Computed values

* P(NMe2)3 adsorbed on α-cristobalite SiO2(101) with 4.9 single silanols per nm², coverage 0.61 per nm², intact: r²SCAN+rVV10 deformation energy of the surface 0.23 eV, deformation energy of the adsorbate 0.09 eV, interaction energy of the deformed adsorbate and surface -1.31 eV, nonlocal dispersion term of the adsorption energy -0.44 eV
* Ti(OMe)4 adsorbed on Si(100)-(2×1), with one Cl on each dimer atom, adsorbed without dissociation, 0.85/nm²: r²SCAN+rVV10 (remark: at best metastable, as a reacted form is lower in r2SCAN+rVV10) deformation energy of the surface 0.00 eV, deformation energy of the adsorbate 0.03 eV, interaction energy of the deformed adsorbate and surface -0.54 eV, nonlocal dispersion term of the adsorption energy -0.35 eV
* HCOOH adsorbed on amorphous HfO2 with 6.7 OH per nm², coverage 0.84 per nm², intact: r²SCAN+rVV10 (remark: one small patch, and a learned potential made the glass; at best metastable, as a reacted form is lower in r2SCAN+rVV10) deformation energy of the surface 0.31 eV, deformation energy of the adsorbate 0.26 eV, interaction energy of the deformed adsorbate and surface -1.81 eV, nonlocal dispersion term of the adsorption energy -0.26 eV, zero-point energy change on adsorption 0.02 eV, highest harmonic wavenumber of the adsorbate 3041 cm-1
* CO adsorbed on bare α-Al2O3(0001), coverage 0.73 per nm², intact: r²SCAN+rVV10 deformation energy of the surface 0.10 eV, deformation energy of the adsorbate 0.00 eV, interaction energy of the deformed adsorbate and surface -0.85 eV, nonlocal dispersion term of the adsorption energy -0.10 eV, zero-point energy change on adsorption 0.06 eV, highest harmonic wavenumber of the adsorbate 2259 cm-1